DFT results

compound, space group, case, method, work function [eV]
barium monosilicide (001), "Cmcm, No. 63", d_slab = 10.2 Å, rSCAN, 2.55
Pt2ThSi2 (100), "P4/nmm, No. 129", d_slab = 4.3 Å, r²SCAN, 4.31
IrBa2O4, -, "thin (001)-oriented layer, approximately 13 Å thick, indexed in the unit cell of the ordered structure", revPBE, 1.15
CdPdHf4 (100), "C2/m, No. 12", d_slab = 11.8 Å, GGA-PBE, 3.93
TiSnSSe3, -, "As substituting for S in a sheet, 1 in 6", GGA-PBEsol, 5.41
metallic silver, -, "thin (0001)-oriented layer, t ≈ 10 Å, outermost Ag atoms replaced with Au", r²SCAN, 5.04
NiRuGeSi (100), "P21, No. 4", d_slab = 9.4 Å, GGA-PBEsol, 4.36
TiHfSi (001), "Cmcm, No. 63", d_slab = 8.6 Å, GGA-PBE, 3.46